Calculated properties

## gaseous MoOCl3, name: trichlorooxomolybdenum
ωB97M-V//ωB97X-D3(BJ) results
positive-ion energy change on relaxing from the neutral's geometry: -0.38 eV
anion relaxation energy (E_relaxed − E_neutral geometry): -0.54 eV

## the gas-phase reaction [B(SiMe3)3]2 → 2 B(SiMe3)3
ωB97M(2)//PBE0-D3(BJ) results
remark: not checked against measurements; a species has a lower, rearranged form; the dimer is a loose pair
enthalpy of dissociation at 298 K: 47.2 kJ/mol

## the gas-phase dissociative electron attachment e⁻ + Cu(NHMe) → Cu + NHMe⁻
B2GP-PLYP-D3(BJ)//ωB97X-D3(BJ) results
remark: not checked against measurements
0 K thermochemical threshold energy: 1.82 eV

## O dangling bond (backed by one Ge) with added H near the interface of GeO2 on Ge(001) (model 2), depth in a-GeO₂ = 4.3 Å, relative to interface 2
HSE06 results
remark: one site in one model
total spin magnetisation in charge state 0: 0.00 μB

## H-terminated Si(100)-(2×1), one H per dimer atom, etch step F2(g) → F (on a further Si) + F (on a further Si), with the surface's Si-Si parted (the first reaction of F2 near the Si-Si dimer bond of (*O)2(*SiH)SiH; O inserted in two of its back bonds), 1.18 nm² slab cell
RPBE//r2SCAN+rVV10 results
remark: not checked against measurements
energy change from the separated reactants to the product: -6.05 eV

## gas-phase reaction AlH2(OH) → AlH2 + OH
a collision-limit estimate on CCSD(T)//PBE0-D3(BJ) results
remark: not checked against measurements
log10 of the upper limit to the high-pressure-limit rate constant (s⁻¹) at 200 °C: -42.4
log10 of the upper limit to the high-pressure-limit rate constant (s⁻¹) at 300 °C: -31.9
log10 of the upper limit to the high-pressure-limit rate constant (s⁻¹) at 400 °C: -24.6

## one Ag-for-Si substitution 1.9 Å deep in TaSi₂(101̄2) with Si termination
rev-vdW-DF2 results
Δz of Ag from the topmost clean-surface atoms (positive outward): -1.91 Å
Ag offset from the lattice site: 0.09 Å
Ag–Si NN distance: 2.59 Å
Ag–Ta NN distance: 2.70 Å
Bader effective charge of Ag: -0.60 e
largest atomic displacement in the host lattice: 0.21 Å

## aqueous conversion of [TiO(C2H4NO2)(OH)3(H2O)]²⁻ (octahedral, singlet, ligand bound by 1 amine N) to [TiO(C2H4NO2)(OH)3]²⁻ (octahedral, singlet, ligand bound by 1 amine N and 1 carboxyl O), balanced by liquid water; ligand, in any protonation state: glycinate
ωB97M-V/SMD//B3LYP-D4 with 12 explicit outer waters and a learned potential's vibrations results
remark: not checked against measurements; unsure by about 10 kJ/mol
standard-state Gibbs free energy change (25 °C): 4.0 kJ/mol